{"compound": "Ag2Cu3Al", "system": "(001) film, around 13 Å in thickness, indices relative to the ordered structure's axes", "method": "PBEsol+SOC", "work function [eV]": 4.82}
{"compound": "Ti4WRu3", "space_group": "#123", "system": "(110) face, t_film = 6.5 Å", "method": "HSE06 hybrid DFT", "work function [eV]": 4.65}
{"compound": "TaCoAl2", "space_group": "P4/mmm", "system": "(110) surface, 10.0 Å film", "method": "r2SCAN meta-GGA", "work function [eV]": 4.48}
{"compound": "Y3RhPd2InSn2", "space_group": "#38", "system": "(010) face, t_film = 13.3 Å", "method": "SOGGA", "work function [eV]": 3.37}
{"compound": "SrZrPI", "space_group": "#160", "system": "(11-20) face, t_film = 6.1 Å", "method": "DFT-LDA", "work function [eV]": 2.87}
{"compound": "MgSc5Ir4", "space_group": "#123", "system": "(110) face, t_film = 6.6 Å", "method": "r2SCAN meta-GGA", "work function [eV]": 3.92}
{"compound": "LaC8", "space_group": "P6/mmm", "system": "(10-11) surface, 9.5 Å film", "method": "DFT-LDA", "work function [eV]": 2.27}
{"compound": "CoPtSi2", "space_group": "#4", "system": "(001) face, t_film = 14.1 Å", "method": "DFT (PBEsol)", "work function [eV]": 5.04}
{"compound": "MgYAu2", "space_group": "#123", "system": "(110) face, t_film = 7.2 Å", "method": "MS0", "work function [eV]": 3.44}
{"compound": "Sr2LaRh", "space_group": "R3m", "system": "(11-20) surface, 10.4 Å film", "method": "HSE03", "work function [eV]": 2.50}
{"compound": "Y2Sc2AlN5", "space_group": "C2/m", "system": "(100) surface, 4.7 Å film", "method": "DFT (PBEsol)", "work function [eV]": 3.04}
{"compound": "NbIrCuAl", "space_group": "#216", "system": "(110) face, t_film = 4.3 Å", "method": "r2SCAN meta-GGA", "work function [eV]": 4.52}
{"compound": "manganese", "space_group": "#194", "system": "(0001) face, t_film = 4.0 Å", "method": "HSE06 hybrid DFT", "work function [eV]": 4.69, "experimental value": "Mn (I-43m): work function 4 eV"}
{"compound": "ZrMnRh2", "space_group": "#225", "system": "(110) face, t_film = 8.9 Å", "method": "r2SCAN meta-GGA", "work function [eV]": 4.24}
{"compound": "V2ZnN", "space_group": "#166", "system": "(11-20) face, t_film = 8.6 Å", "method": "SG4", "work function [eV]": 3.69}
{"compound": "V3Mo", "system": "(100) film, approx. thickness: 9 Å, orientation: {100} (parent cubic basis), substitution: Ta for outermost V", "method": "r2SCAN meta-GGA", "work function [eV]": 4.33}
{"compound": "Hf2ZrIrN", "space_group": "#63", "system": "(110) face, t_film = 9.3 Å", "method": "DFT (PBEsol)", "work function [eV]": 3.54}
{"compound": "layered LiMoO2", "space_group": "#166", "system": "(10-10) face, t_film = 8.0 Å", "method": "SOGGA", "work function [eV]": 3.40}
{"compound": "RhMn3Te8", "space_group": "#166", "system": "sheet, 1-layer slab", "method": "DFT (PBEsol)", "work function [eV]": 4.89}
{"compound": "beta-tungsten monoboride", "space_group": "#63", "system": "(100) face, t_film = 6.3 Å", "method": "DFT-LDA", "work function [eV]": 4.73}
{"compound": "LaTi2Ga4", "space_group": "#139", "system": "(100) face, t_film = 13.7 Å", "method": "DFT (PBEsol)", "work function [eV]": 4.36}
{"compound": "Li2NbF6", "space_group": "#162", "system": "(10-10) face, t_film = 17.1 Å", "method": "r2SCAN+SOC", "remark": "doubtful: a missing or small moment may come from starting with too little spin, or none", "work function [eV]": 2.83}
{"compound": "IrRh2CoAl4", "space_group": "#166", "system": "(11-20) face, t_film = 4.2 Å", "method": "HSE06 hybrid DFT", "remark": "doubtful", "work function [eV]": 4.83}
{"compound": "Ir7Rh2", "space_group": "#162", "system": "(11-20) face, t_film = 9.4 Å", "method": "HSE06 hybrid DFT", "work function [eV]": 5.24}